First-principles data

According to GLLB-SC, RbYO2 (space group R-3m) has a calculated band gap in GLLB-SC of 7.34 eV.
At the GLLB-SC level, CuCoSe2Br4 (space group Fdd2, no. 43) shows a calculated band gap in GLLB-SC of 0.48 eV.